r²SCAN gives ZnPbP2 (space group I-42d) (biaxially strained by +3% in the (001) plane) a unit-cell edge length a of 5.912 angstrom, a lattice parameter c of 11.25 angstrom, a ρ_calc of 5.651 g cm⁻³, an average nearest-neighbor distance of 2.466 angstrom, a minimum distance from Pb to its nearest neighbors of 2.642 angstrom and a longest Pb–neighbour distance in the first coordination sphere of 2.642 angstrom.